First-principles data

Q: What does PBEsol give for orthorhombic-I ZrO2 in Pbca (+1.6% biaxial strain in the (001) plane)?
A: The hole eff. mass (directional harmonic avg.) is 1.756 mₑ, the E_strain is 6.419 meV per atom and the average of the two in-plane principal stresses (tension taken as positive) is 6.065 GPa.

Task: estimate the r2SCAN result for Al3Sc2In2N7 in I4/mmm, #139 (-1.5% (001) biaxial strain).
Answer: hole eff. mass (directional harmonic avg.) 0.516 mₑ, E_strain 6.152 meV per atom and average of the two in-plane principal stresses (tension taken as positive) -6.167 GPa